{"compound": "Y2Ir2Co", "space_group": "Immm", "system": "at 15 GPa", "method": "MS1", "electronic DOS in a window of about ±0.2 eV centered on the Fermi energy [states/eV per atom]": 0.717, "spin polarization around the Fermi energy [%]": -11.79, "maximum atom-resolved spin moment [μB]": 1.679}
{"compound": "CaCu2Sn2", "space_group": "C2/m", "method": "DFT-PBEsol", "electronic DOS in a window of about ±0.2 eV centered on the Fermi energy [states/eV per atom]": 0.359, "polycrystalline shear modulus in the Voigt-Reuss-Hill approximation [GPa]": 31.20, "modulus of elasticity (Hill average) [GPa]": 81.52, "ν (Hill average)": 0.306, "longitudinal wave velocity of the polycrystalline aggregate [km/s]": 4.146, "v_t (polycrystal) [km/s]": 2.191}
{"compound": "Pd4Ag3Al", "space_group": "I4/mmm", "system": "keeping the Pd4Zn3Al lattice", "method": "r2SCAN+SOC", "electronic DOS in a window of about ±0.2 eV centered on the Fermi energy [states/eV per atom]": 0.226}
{"compound": "Co2AlSi2", "space_group": "P-3m1", "system": "-1% biaxial strain in the (0001) plane", "method": "DFT-HSE06", "electronic DOS in a window of about ±0.2 eV centered on the Fermi energy [states/eV per atom]": 0.201}
{"compound": "Ti2Co3Sn2", "space_group": "R3m", "method": "DFT-r2SCAN", "electronic DOS in a window of about ±0.2 eV centered on the Fermi energy [states/eV per atom]": 0.501, "spin polarization around the Fermi energy [%]": 92.13, "maximum atom-resolved spin moment [μB]": 1.106}
{"compound": "Ni7Ge", "space_group": "Fm-3m", "method": "DFT-r2SCAN", "electronic DOS in a window of about ±0.2 eV centered on the Fermi energy [states/eV per atom]": 0.871, "spin polarization around the Fermi energy [%]": -63.22, "maximum atom-resolved spin moment [μB]": 0.863}
{"compound": "Ti3FeCu", "space_group": "Fmmm", "method": "DFT (LDA)", "electronic DOS in a window of about ±0.2 eV centered on the Fermi energy [states/eV per atom]": 1.114}
{"compound": "Hf4C2AsS", "space_group": "P-6m2", "system": "+1% uniaxial strain along [0001]", "method": "DFT-PBEsol", "electronic DOS in a window of about ±0.2 eV centered on the Fermi energy [states/eV per atom]": 0.320, "energy relative to the unstrained structure [meV/atom]": 1.093, "stress along the uniaxial loading direction (positive for tension) [GPa]": 2.341}
{"compound": "InGa2N2Sb", "space_group": "P3m1", "system": "keeping the InAl2N2Sb lattice", "method": "N12-SX", "electronic DOS in a window of about ±0.2 eV centered on the Fermi energy [states/eV per atom]": 0.129}
{"compound": "Ga3BN2P2", "space_group": "P3m1", "method": "DFT (LDA)", "electronic DOS in a window of about ±0.2 eV centered on the Fermi energy [states/eV per atom]": 0.053}
{"compound": "AgBi2", "space_group": "P-3m1", "method": "DFT-HSE06", "electronic DOS in a window of about ±0.2 eV centered on the Fermi energy [states/eV per atom]": 0.438, "mean Fermi velocity ⟨v_F⟩ [10⁵ m/s]": 8.766}
{"compound": "Nb6GaSn", "space_group": "Pm-3", "method": "DFT (LDA)", "electronic DOS in a window of about ±0.2 eV centered on the Fermi energy [states/eV per atom]": 1.547}
{"compound": "UNiP2", "space_group": "P4/nmm", "system": "+1% isotropic strain within the (001) plane", "method": "PBEsol+SOC", "electronic DOS in a window of about ±0.2 eV centered on the Fermi energy [states/eV per atom]": 1.332, "maximum atom-resolved spin moment [μB]": 0.836, "max. abs. orbital moment on a single atom [μB]": 1.137}
{"compound": "Ca8Co", "space_group": "Fm-3m", "system": "+1.5% [110] uniaxial strain, lateral dimensions fixed", "method": "DFT-PBEsol", "remark": "doubtful", "electronic DOS in a window of about ±0.2 eV centered on the Fermi energy [states/eV per atom]": 0.789}
{"compound": "Hf3Zr3GaBi2", "space_group": "P-62m", "system": "+3% isotropic strain within the (11-20) plane", "method": "MGGAC", "electronic DOS in a window of about ±0.2 eV centered on the Fermi energy [states/eV per atom]": 0.277}
{"compound": "NbZr2SiC4", "space_group": "P3m1", "method": "N12", "electronic DOS in a window of about ±0.2 eV centered on the Fermi energy [states/eV per atom]": 0.374}
{"compound": "V3Fe", "space_group": "Pm-3n", "system": "keeping the V3Rh lattice", "method": "optB86b-vdW", "remark": "doubtful", "electronic DOS in a window of about ±0.2 eV centered on the Fermi energy [states/eV per atom]": 0.889}
{"compound": "Ta2SiSeTe", "space_group": "P3m1", "system": "+1% strain applied along the [1-100] axis", "method": "rev-vdW-DF2", "electronic DOS in a window of about ±0.2 eV centered on the Fermi energy [states/eV per atom]": 0.273, "energy relative to the unstrained structure [meV/atom]": 0.823, "stress along the uniaxial loading direction (positive for tension) [GPa]": 1.250}
{"compound": "ZrPd2Al", "space_group": "P6_3/mmc", "method": "DFT-r2SCAN", "electronic DOS in a window of about ±0.2 eV centered on the Fermi energy [states/eV per atom]": 0.610}
{"compound": "Co2Pt2Ni3", "space_group": "R-3m", "method": "DFT-r2SCAN", "electronic DOS in a window of about ±0.2 eV centered on the Fermi energy [states/eV per atom]": 1.051, "spin polarization around the Fermi energy [%]": -71.47, "maximum atom-resolved spin moment [μB]": 2.062}
{"compound": "Li2CaZrAs4", "space_group": "P4mm", "method": "DFT-PBEsol", "electronic DOS in a window of about ±0.2 eV centered on the Fermi energy [states/eV per atom]": 0.335}
{"compound": "Mn2Ti2CSi2", "space_group": "I4/mmm", "method": "DFT-HSE06", "electronic DOS in a window of about ±0.2 eV centered on the Fermi energy [states/eV per atom]": 0.356, "spin polarization around the Fermi energy [%]": -30.49, "maximum atom-resolved spin moment [μB]": 3.297}
{"compound": "TaPt2S2Se4", "space_group": "P3m1", "system": "on the lattice of TaSn2S2Se4", "method": "DFT (LDA)", "electronic DOS in a window of about ±0.2 eV centered on the Fermi energy [states/eV per atom]": 0.282}
{"compound": "Au3Cu4Si", "space_group": "P4/mmm", "system": "at p = 6 GPa", "method": "DFT-r2SCAN", "electronic DOS in a window of about ±0.2 eV centered on the Fermi energy [states/eV per atom]": 0.276}